DFT results

Mn3Ni (Pm-3m) by MACE-MPA-0 (machine-learned potential) → longitudinal wave velocity of the polycrystalline aggregate 5.594 km s⁻¹, aggregate shear-wave velocity VS 3.585 km s⁻¹, Debye temperature from elastic wave velocities 521.8 K
elemental tantalum (Ta) (Im-3m) by PET-MAD-S 1.6 (machine-learned potential) → longitudinal wave velocity of the polycrystalline aggregate 3.331 km s⁻¹, aggregate shear-wave velocity VS 1.469 km s⁻¹, Debye temperature from elastic wave velocities 187.9 K [measured: longitudinal speed of sound = 4159 m/s, or 4.159 km/s (293 K), transverse speed of sound = 2036 m/s (293 K), Debye temperature = 240 K (bcc)]
VFeBi (F-43m) by PET-OMat-S (machine-learned potential) → longitudinal wave velocity of the polycrystalline aggregate 4.215 km s⁻¹, aggregate shear-wave velocity VS 1.593 km s⁻¹, Debye temperature from elastic wave velocities 207.4 K
galena (lead sulphide) by SCAN → longitudinal wave velocity of the polycrystalline aggregate 3.687 km s⁻¹, aggregate shear-wave velocity VS 2.085 km s⁻¹, Debye temperature from elastic wave velocities 232.0 K [measured: longitudinal speed of sound = 3450 m/s (300 K, ultrasonic pulse-echo), transverse speed of sound = 1910 m/s (NaCl type), Debye temperature = 227 K (200 K, calorimetric)]
CaSrTi2O6 (Fm-3m) by SevenNet-0 (machine-learned potential) → longitudinal wave velocity of the polycrystalline aggregate 8.297 km s⁻¹, aggregate shear-wave velocity VS 4.736 km s⁻¹, Debye temperature from elastic wave velocities 684.0 K
MgZrAgTl (F-43m) by PET-OMat-S (machine-learned potential) → longitudinal wave velocity of the polycrystalline aggregate 3.471 km s⁻¹, aggregate shear-wave velocity VS 1.567 km s⁻¹, Debye temperature from elastic wave velocities 190.2 K
L12 AuCu3 (Pm-3m), on the lattice of PdCu3 by PET-OMAD-S (machine-learned potential) → longitudinal wave velocity of the polycrystalline aggregate 4.647 km s⁻¹, aggregate shear-wave velocity VS 2.171 km s⁻¹, Debye temperature from elastic wave velocities 316.0 K [measured: unstrained AuCu3 (Pm-3m): Debye temperature = 285 K (calorimetric, ordered)]
barium nickel tungstate (Ba2NiWO6) (Fm-3m) by MACE-MPA-0 (machine-learned potential) → longitudinal wave velocity of the polycrystalline aggregate 5.386 km s⁻¹, aggregate shear-wave velocity VS 3.005 km s⁻¹, Debye temperature from elastic wave velocities 415.3 K
SrLa (R-3m) by AM05 → longitudinal wave velocity of the polycrystalline aggregate 2.833 km s⁻¹, aggregate shear-wave velocity VS 1.539 km s⁻¹, Debye temperature from elastic wave velocities 147.0 K
AlGa4As5 (I-4) by PBEsol → longitudinal wave velocity of the polycrystalline aggregate 5.045 km s⁻¹, aggregate shear-wave velocity VS 2.919 km s⁻¹, Debye temperature from elastic wave velocities 340.5 K
Mg3Sn (Pm-3m) by PET-OMAD-S (machine-learned potential) → longitudinal wave velocity of the polycrystalline aggregate 4.846 km s⁻¹, aggregate shear-wave velocity VS 2.675 km s⁻¹, Debye temperature from elastic wave velocities 317.8 K
B1 vanadium(IV) carbide by PET-MAD-S 1.6 (machine-learned potential) → longitudinal wave velocity of the polycrystalline aggregate 9.032 km s⁻¹, aggregate shear-wave velocity VS 5.437 km s⁻¹, Debye temperature from elastic wave velocities 863.9 K
Ca3ZnO4 (Pm-3m) by LDA → longitudinal wave velocity of the polycrystalline aggregate 7.691 km s⁻¹, aggregate shear-wave velocity VS 4.506 km s⁻¹, Debye temperature from elastic wave velocities 643.9 K
NiAs2 (Fm-3m) by MACE-MPA-0 (machine-learned potential) → longitudinal wave velocity of the polycrystalline aggregate 4.678 km s⁻¹, aggregate shear-wave velocity VS 1.753 km s⁻¹, Debye temperature from elastic wave velocities 229.8 K
cubic barium lead oxide by MACE-MPA-0 (machine-learned potential) → longitudinal wave velocity of the polycrystalline aggregate 4.629 km s⁻¹, aggregate shear-wave velocity VS 2.621 km s⁻¹, Debye temperature from elastic wave velocities 341.0 K [measured: BaPbO3 (phase not stated): Debye temperature = 166 K (oxygen-deficient, n-type)]
zinc blende Si0.5Ge0.5 by PBEsol → longitudinal wave velocity of the polycrystalline aggregate 6.330 km s⁻¹, aggregate shear-wave velocity VS 3.822 km s⁻¹, Debye temperature from elastic wave velocities 454.2 K
cubic germanium(II) selenide by PBEsol → longitudinal wave velocity of the polycrystalline aggregate 4.765 km s⁻¹, aggregate shear-wave velocity VS 2.918 km s⁻¹, Debye temperature from elastic wave velocities 344.9 K
cubic titanium(IV) carbide, on the lattice of TiN by PET-MAD-S 1.6 (machine-learned potential) → longitudinal wave velocity of the polycrystalline aggregate 10.63 km s⁻¹, aggregate shear-wave velocity VS 6.258 km s⁻¹, Debye temperature from elastic wave velocities 973.7 K [measured: unstrained TiC (Fm-3m): longitudinal speed of sound = 10.12 km/s (ceramic, ultrasonic pulse-echo), transverse speed of sound = 6.1 km/s (ceramic, 96% dense, pulse-echo ultrasonic), Debye temperature = 860 K (calorimetric)]
rock salt zinc(II) sulfide by CHGNet 0.3.0 (machine-learned potential) → longitudinal wave velocity of the polycrystalline aggregate 5.141 km s⁻¹, aggregate shear-wave velocity VS 2.501 km s⁻¹, Debye temperature from elastic wave velocities 327.1 K [measured: ZnS (sphalerite, F-43m): longitudinal speed of sound = 5.38 km/s (isotropic polycrystalline average), transverse speed of sound = 2.56 km/s (mean value for mineral); ZnS (β (cubic), F-43m): Debye temperature = 340 K (single crystal)]
WZ gallium monoarsenide by r²SCAN → longitudinal wave velocity of the polycrystalline aggregate 5.058 km s⁻¹, aggregate shear-wave velocity VS 2.976 km s⁻¹, Debye temperature from elastic wave velocities 346.5 K [measured: GaAs (F-43m): longitudinal speed of sound = 5150 m/s, or 5.15 km/s, transverse speed of sound = 3.35 km/s (single crystal, 300 K, piezoelectrically active shear mode); GaAs (zincblende, F-43m): Debye temperature = 344 K (300 K)]
AuCu3-type YIn3 (Pm-3m) by MACE-MPA-0 (machine-learned potential) → longitudinal wave velocity of the polycrystalline aggregate 3.682 km s⁻¹, aggregate shear-wave velocity VS 2.110 km s⁻¹, Debye temperature from elastic wave velocities 238.3 K
SnSi5Ge6 (C2) by r²SCAN → longitudinal wave velocity of the polycrystalline aggregate 6.016 km s⁻¹, aggregate shear-wave velocity VS 3.672 km s⁻¹, Debye temperature from elastic wave velocities 428.4 K
Ca2La (Fd-3m) by PET-OMAD-S (machine-learned potential) → longitudinal wave velocity of the polycrystalline aggregate 6.064 km s⁻¹, aggregate shear-wave velocity VS 4.013 km s⁻¹, Debye temperature from elastic wave velocities 382.4 K
simple cubic arsenic by PET-OMAD-S (machine-learned potential) → longitudinal wave velocity of the polycrystalline aggregate 4.716 km s⁻¹, aggregate shear-wave velocity VS 2.645 km s⁻¹, Debye temperature from elastic wave velocities 325.3 K [measured: As (R-3m): Debye temperature = 282 K (calorimetric, crystalline)]
zinc blende cadmium(II) sulfide by PET-OMat-S (machine-learned potential) → longitudinal wave velocity of the polycrystalline aggregate 4.125 km s⁻¹, aggregate shear-wave velocity VS 2.002 km s⁻¹, Debye temperature from elastic wave velocities 225.7 K [measured: CdS (P63mc): longitudinal speed of sound = 4.47 km/s; CdS (hexagonal, P63mc): Debye temperature = 215 K; CdS (wurtzite, P63mc): transverse speed of sound = 1.84 km/s]
Li2InBi (Fm-3m), at 2 GPa by PBEsol → longitudinal wave velocity of the polycrystalline aggregate 3.288 km s⁻¹, aggregate shear-wave velocity VS 1.812 km s⁻¹, Debye temperature from elastic wave velocities 220.6 K
TiPd (Pm-3m), on the lattice of HfPd by MACE-MPA-0 (machine-learned potential) → longitudinal wave velocity of the polycrystalline aggregate 3.695 km s⁻¹, aggregate shear-wave velocity VS 1.539 km s⁻¹, Debye temperature from elastic wave velocities 196.3 K
Ag (Fm-3m) by GFN1-xTB (tight binding) → longitudinal wave velocity of the polycrystalline aggregate 3.931 km s⁻¹, aggregate shear-wave velocity VS 1.618 km s⁻¹, Debye temperature from elastic wave velocities 204.6 K [measured: longitudinal speed of sound = 3704 m/s (293 K), transverse speed of sound = 1590 m/s (from measured elastic properties), Debye temperature = 215 K (fcc, 298 K)]
TiGe (F-43m), on the lattice of PbGe by PBE → longitudinal wave velocity of the polycrystalline aggregate 2.953 km s⁻¹, aggregate shear-wave velocity VS 1.755 km s⁻¹, Debye temperature from elastic wave velocities 179.9 K
yttrium(III) nitride (YN) (Fm-3m), on the lattice of ScN by PBE → longitudinal wave velocity of the polycrystalline aggregate 9.348 km s⁻¹, aggregate shear-wave velocity VS 5.036 km s⁻¹, Debye temperature from elastic wave velocities 740.9 K
La3Pb (Pm-3m) by PET-OMat-S (machine-learned potential) → longitudinal wave velocity of the polycrystalline aggregate 2.857 km s⁻¹, aggregate shear-wave velocity VS 1.528 km s⁻¹, Debye temperature from elastic wave velocities 158.8 K
antiperovskite Sr3SnO (Pm-3m) by PBE → longitudinal wave velocity of the polycrystalline aggregate 4.385 km s⁻¹, aggregate shear-wave velocity VS 2.734 km s⁻¹, Debye temperature from elastic wave velocities 296.1 K